Crystal	Space group	Method	Volume [A^3/atom]
HfZrC	C2/m	r²SCAN	17.0
Au7 Bi2 In2 Sn1	No. 12	r²SCAN	23.2
Rb2SrPbSb2	Ibam	r2SCAN+rVV10	42.3
Ni2 Y2 Zn1	No. 71	r²SCAN	18.3